compound  symmetry  functional  density of states within about 0.2 eV of the Fermi level [states/eV per atom]  shear modulus (Hill average) [GPa]  Young's modulus (Hill average) [GPa]  elastic constant C11 [GPa]  elastic constant C12 [GPa]  elastic constant C13 [GPa]
magnesium gold antimonide Mg₄Au₃Sb  #139  HSE06  0.213  27.92  74.07  113.3  45.58  55.45